Calculated properties

crystal, symmetry, system, theory, remark, result
SrHfO3 perovskite with 2 Nd on Sr sites and 1 strontium vacancy per 8 f.u., -, "lowest arrangement found, stress-free, space group Pm, pseudocubic axes a ≤ b ≤ c", PBEsol on r²SCAN+rVV10 geometries, this method missed its lab check, electronic contribution to the permittivity along a 4.45; ε∞ (E ∥ b) 4.45; ε^∞_cc 4.52
CF3CHO* dissociation to CF3CO* + H* on N/Ir(111) with 3.9 N atoms/nm², -, 1.03 nm² cell, harmonic transition-state theory on RPBE//rev-vdW-DF2, "the reactant is unbound in this method, so this means little", "log10(k1/s⁻¹), forward step, T = 200 °C 11.9; log10(k1/s⁻¹), forward step, T = 300 °C 12.0; log10(k1/s⁻¹), forward step, T = 400 °C 12.1"
C at the Σ13 (510)[001] symmetric tilt grain boundary in bcc W, -, one solute atom per 0.77 nm², PBEsol, the same calculation in r2SCAN missed its lab check, "minimum segregation energy over all sites, relative to an interstitial site in bulk W (negative if bound) -3.06 eV"
"Si0.5Ge0.5(100), with OH on each dimer's Si and H on its Ge, on alternate sides of the row", -, "etch step (*GeH)(*Si)2Si(OH) + H2O(g) + H2O(g) → (*GeH)(*Si)Si(OH)2 + *SiH + H2O(g) (H2O breaking the Si-Si back bond, with a second H2O as the proton's relay), at the Si that starts bonded to O at 1.66, Si at 2.35, Si at 2.36 and Ge at 2.47 Å, whose 2.36 Å bond breaks, 1.22 nm² cell", HSE06-D3(BJ)//r²SCAN+rVV10, "its k-points omit Γ, so the gap may be too wide; one random arrangement of the alloy", "lowest unoccupied orbital energy ε_LUMO of the slab relative to E_vac (post-step, any volatile product removed) -2.96 eV"
"indium gallium oxide (amorphous, 2 In per 1 Ga)", -, O atom (of those within 4 Å) whose 1s level changes most at an O vacancy (charge 0), LAK with a full core hole on r²SCAN geometries, such values missed their lab check; a learned potential made the glass; some sites may ionize in a larger cell; some sites aren't minima in HSE06; some sites include a lasting rearrangement of the glass, "onset energy of oxygen K-shell absorption (0.25 Mb crossing, 1 eV spectral broadening, calibrated with the measured ZnO peak, average of the 8 atoms with bonds to 3 In and 1 Ga) 531.50 eV; arithmetic mean of the oxygen K-edge onsets of the 3 sites whose bonding environment is 4 In (defined at 0.25 Mb, 1 eV spectral broadening, energy axis calibrated with the measured ZnO peak) 531.14 eV; onset energy of oxygen K-shell absorption (0.25 Mb crossing, 1 eV spectral broadening, calibrated with the measured ZnO peak, average of the 5 atoms with bonds to 1 In and 2 Ga) 532.09 eV; normalized first moment of the O K-edge absorption spectrum over 528–548 eV (1 eV broadening, calibrated to the measured ZnO peak, 29-site average) 538.41 eV; O K-edge XANES centroid energy (min. of 29 sites, range 528–548 eV, broadening 1 eV, calibrated to the expt. ZnO peak) 537.65 eV; spectral centre of mass of the O K-edge absorption (528 to 548 eV, 1 eV smearing, calibrated using the measured peak of ZnO, maximum among 29 sites) 538.86 eV"
amorphous indium gallium zinc oxide with an atomic ratio of In:Ga:Zn = 5:1:6, -, "Zn atom (neighbours O at 1.95, 2.01, 2.08, 2.09 and 2.33 Å; nearest metal Zn at 2.83 Å; 3.82 Å from the defect) at interstitial H (charge +1; as a hydroxyl; nearest metals In at 2.6 Å, Zn at 2.7 Å, In at 2.8 Å, In at 2.8 Å and Ga at 2.9 Å)", r2SCAN, such values missed their lab check; a learned potential made the glass, ⁶⁷Zn quadrupolar coupling constant C_Q 30.6 MHz; asymmetry parameter of the nuclear quadrupole interaction 0.50
m-HfO2, -, "Al_{Hf}–Cu_{i} complex, charge 0, atom: O with 1 Al at 2.04 Å, 1 Cu at 2.10 Å and 2 Hf at 2.11 to 2.23 Å, 2.0 Å from the defect", r2SCAN, -, QTAIM atomic charge of O in the ground state -1.39 e; Δq_Bader(O) relative to the pristine bulk -0.09 e
reaction MoH(NH3)Cp2* → Mo(NH3)Cp2* + H* on Mo/N-terminated β-Mo2N(001), -, -, harmonic transition-state theory on RPBE//rev-vdW-DF2, "an adsorbate's ring lies on the surface, and has nearly left its metal", "log10(k1/s⁻¹), forward step, T = 200 °C 10.9; log10(k1/s⁻¹), forward step, T = 300 °C 11.4; log10(k1/s⁻¹), forward step, T = 400 °C 11.7; log10 of the reverse rate constant in s⁻¹ at 300 °C, per site at unit coverages 10.6"
second intermediate in the aqueous cleavage of the Si-C bond of Si(OH)3-CH2SiH3 (a cluster model of SiC or SiCO) by HF, -, "6 further explicit waters, etchant at 1 mol/L, dissociative path; at this point: with the bond broken and nothing in its place", ωB97M-V/SMD//B3LYP-D4, -, IAO partial charge of the central Si 1.87 e; partial charge on the leaving carbon from intrinsic atomic orbital analysis -0.89 e
"thermal ALD of CuAl2 on Al/Cu-terminated θ-CuAl2(101) from Cu(hfac)(vtms), then AlH3(N(CH3)3)", -, "doses: 10 Pa for 2 s then 100 Pa for 10 s, with 5 s purges, hfac: hexafluoroacetylacetonate, vtms: vinyltrimethylsilane, SiC5H12", a mean-field microkinetic model on rev-vdW-DF2 (worse than guessing on published processes), "this model missed its lab check; the precursor already loosens a ligand as it lands; the model has no sink for the precursor's carbon, so any that stays limits growth; some by-products' volatility is assumed; saturation is unsure, as dense layers rebuild the surface; the cycles deposit an excess of the co-reactant's metal, with solid Al2O3 favoured; the co-reactant alone keeps depositing its own metal; not yet steady", net Al gain per ALD cycle at a substrate temperature of 200 °C 72000 atoms/nm²; net Cu gain per ALD cycle at a substrate temperature of 200 °C 0.017 atoms/nm²; net Al gain per ALD cycle at a substrate temperature of 300 °C 1.9e+06 atoms/nm²; net Cu gain per ALD cycle at a substrate temperature of 300 °C 0.044 atoms/nm²
sinoite (Si2N2O), -, "C_{N}–P_{Si} complex, charge -1, spin 1/2, about C1 symmetry", PBEsol on HSE06 geometries, this charge is never the stable one, net unpaired spin on all carbon atoms combined 0.02 electrons; net unpaired spin on all nitrogen atoms combined 0.29 electrons; net unpaired spin on all oxygen atoms combined 0.18 electrons; net unpaired spin on all phosphorus atoms combined 0.42 electrons; net unpaired spin on all silicon atoms combined 0.09 electrons
gas-phase dissociation TiF4(NCMe) → TiF3(NCMe) + F, -, NCMe: acetonitrile, CCSD(T)//ωB97X-D3(BJ), not checked against measurements; some of this molecule's thresholds have a large triples correction, "bond strength (BDE, 0 K) 5.45 eV"
α-Al2O3, -, "point defect W_{i}, charge +2, spin 1, about S6 symmetry", PBEsol on HSE06 geometries, -, net unpaired spin on all aluminum atoms combined 0.08 electrons; net unpaired spin on all oxygen atoms combined 0.56 electrons; net unpaired spin on all tungsten atoms combined 1.36 electrons
(0001) surface of AlN with three fluorine atoms for every four outermost aluminum atoms, -, "surface Al atom (bonded to F and 3 N; 1.7 Å below the adsorbate-free surface's top heavy atom) beside reacted SiMe3Cl (split into C3H9Si (on F) and Cl (on Al)), coverage 1.00 per nm²", r²SCAN+rVV10, the slab has an unscreened polarization field; other products may be lower, bond length d(Al-F) 1.65 Å; shortest Al–N bond length 1.90 Å; longest Al-N bond distance 1.93 Å
Si substituting for C close to the interface between SiO2 and 4H-SiC(1-100), -, "0.2 Å into the amorphous SiO2 from interface 2, at a site bonded to 1 O + 3 Si", HSE06, one site in one model; its depth differs with its charge; this method missed its lab check, "(+1/0) charge transition level above the VBM of amorphous SiO2 3.08 eV; EC − Et (+1/0, a-SiO2) 4.39 eV"
"indium gallium oxide (amorphous, 3 In per 1 Ga)", -, "O vacancy with one H 3.2 Å away (charge 0; as H on metal; the missing O was bonded to 4 In; the metals nearest to the vacant site are In at 1.9 Å, In at 2.0 Å, In at 2.4 Å, In at 3.8 Å and In at 3.8 Å)", HSE06, not checked against measurements; a learned potential made the glass; it may ionize in a larger cell, energy relative to the average of the states with one more and one fewer electron (positive means this form is never stable) 1.27 eV
shorted ferroelectric capacitor with P4mm KNbO3(001) meeting the terminal Co plane of CoAl(001) at both interfaces, -, "16 cation planes thick, ending in NbO2 below and KO above, CsCl-type CoAl strained to fit the film, abrupt single-domain model, polarized toward the top interface, reached by spontaneous reversal from the opposite polarity, at the interface that the polarization points toward", r²SCAN+rVV10, not checked against measurements, "d_int (last cation plane of the film to first plane of the electrode) 2.26 Å; buckling of the interfacial electrode plane 0.24 Å; Bader charge summed over the near half of the electrode, per interface area 0.92 e/nm²; average Bader charge of the film's outermost O atoms -1.16 e; height of the film's outermost O atom relative to its last cation plane 0.20 Å"
crystalline germanium (Fd-3m) with 6.8×10²⁰ cm⁻³ of oxygen impurities occupying 1.56% of the lattice sites, -, "periodic array of neutral dopants, at the undoped r2SCAN lattice, site symmetry mm2, no spin-orbit coupling, conduction band edge taken at L", TASK on r²SCAN geometries, "not checked against measurements; another form is close in energy, and other methods may prefer it; its carriers are neither clearly free nor bound", shift of the fourth-lowest sublevel of the split conduction band minimum upon doping 0.184 eV; spectral weight of the fourth-lowest split conduction-band-edge level 34 %
HfZrO4, Pc, "Al on Zr's site next to interstitial H, net spin 1 μB at charge -1 and 0 μB at charge -2, in a metastable form at charge -2", HISS, one charge is never the lowest (negative U); the host also self-traps holes; such values missed their lab check, vertical emission energy for radiative hole capture at charge state -2 5.26 eV
subsurface interstitial N under the Si/Ti-terminated C54-TiSi2(131) surface, -, "axes a < b < c, 1.4 N atoms/nm², most stable site 2.15 to 4.3 Å deep", rev-vdW-DF2, -, greatest distance moved by a host atom 0.39 Å; elastic strain energy stored in the host lattice 1.09 eV
amorphous SiO2 surface with an OH density of 4.1 nm⁻², -, "reaction O-H* + O-SiMe2Cl* → (O)2SiMe2* + HCl (later ligand exchange; following O-H* + SiMe2Cl2 → O-SiMe2Cl* + HCl; the grafted Si is bonded to one O of the surface), 1.45 nm² cell", transition-state theory on r²SCAN+rVV10, this method missed its lab check on barriers; one patch of a glass that a learned potential made, log10[k(100 °C)/s⁻¹] -5.8; log10[k(200 °C)/s⁻¹] -2.2; log10[k(300 °C)/s⁻¹] 0.2; log10[k(400 °C)/s⁻¹] 1.9
ZrO2 with the monoclinic P21/c structure and dual cation substitution by Al (6.25%) and Ta (6.25%), -, "clamped to the polar phase's (001) plane at 0% biaxial strain, in its own lowest orientation, one quasi-random Zr28Al2Ta2O64 cell", LDA, not checked against measurements, total energy relative to the ferroelectric orthorhombic (Pca2_1) film -28.8 meV per formula unit
(111) facet of BaF2, -, "reaction Ba* + 2 F* + 2 C2H6(g) → Ba vacancy + Ba(C2H5)2(g) + 2 HF(g) at a top Ba atom (originally bonded to 7 F), 1.48 nm² cell", HSE06-D3(BJ)//r²SCAN+rVV10, r2SCAN+rVV10 missed its lab check on which materials etch, energy of the overall reaction per atom removed 11.53 eV
"O2/c(2×2)-Cl/Cu(100), θ(Cl) = 0.5 ML in fourfold hollow sites", -, "coverage 0.99 per nm², intact", r²SCAN+rVV10, not checked against measurements, adsorption energy (negative if bound) -0.12 eV